mBEEF run on Ni8Au (I4/mmm) finished: density of electronic states g(E) within roughly 0.4 eV on either side of the Fermi level = 1.107 states/eV per atom, spin polarization near E_F = -74.02 %, maximum atom-resolved spin moment = 0.796 μ_B
r²SCAN+SOC run on MoPt2-type WPt2, Ir-for-Pt substitution (Ir_Pt), 1 of 18 replaced finished: density of electronic states g(E) within roughly 0.4 eV on either side of the Fermi level = 0.497 states/eV per atom
optB88-vdW run on Pt6Cu5Al (C2/m), Mn substituting for Cu (site 3 of 3), 1 in 15 finished: density of electronic states g(E) within roughly 0.4 eV on either side of the Fermi level = 0.543 states/eV per atom, spin polarization near E_F = 4.83 %, net μ_spin per cell = 4.224 μ_B, maximum atom-resolved spin moment = 3.482 μ_B
r²SCAN+SOC run on PtBiSe (P213), W-for-Bi substitution (W_Bi), 1 of 8 replaced finished: density of electronic states g(E) within roughly 0.4 eV on either side of the Fermi level = 0.438 states/eV per atom
r2SCAN meta-GGA run on ScTi2Al4 (I4/mmm), neutral interstitial H (H_i), 28 atoms/cell finished: density of electronic states g(E) within roughly 0.4 eV on either side of the Fermi level = 0.752 states/eV per atom
r2SCAN meta-GGA run on Y4GeBi2Te (P2/m), neutral Bi vacancy defect (Vac_Bi) (site 1 of 2), 32 atoms/cell finished: density of electronic states g(E) within roughly 0.4 eV on either side of the Fermi level = 0.241 states/eV per atom
rVV10 run on HfSnSe2Te2 (P-3m1), Ta-for-Hf substitution (Ta_Hf), 1 of 4 replaced finished: density of electronic states g(E) within roughly 0.4 eV on either side of the Fermi level = 0.309 states/eV per atom
BEEF-vdW run on ZrPt6Ag (P4/mmm) finished: density of electronic states g(E) within roughly 0.4 eV on either side of the Fermi level = 0.821 states/eV per atom
SCAN+rVV10 run on Ca3Pd4Al4 (I-42m) finished: density of electronic states g(E) within roughly 0.4 eV on either side of the Fermi level = 0.458 states/eV per atom
DFT (PBEsol) run on Ca2GaBi4 (I4/mmm) (remark: doubtful) finished: density of electronic states g(E) within roughly 0.4 eV on either side of the Fermi level = 0.424 states/eV per atom
DFT-LDA run on ScZn2 (P63/mmc), neutral Zn vacancy defect (Vac_Zn) (12-fold site), 36 atoms/cell finished: density of electronic states g(E) within roughly 0.4 eV on either side of the Fermi level = 0.893 states/eV per atom
DFT (PBEsol) run on ZrNbMn4 (F-43m), Pb-for-Nb substitution (Pb_Nb), 1 of 4 replaced finished: density of electronic states g(E) within roughly 0.4 eV on either side of the Fermi level = 1.318 states/eV per atom, spin polarization near E_F = 19.06 %, maximum atom-resolved spin moment = 0.852 μ_B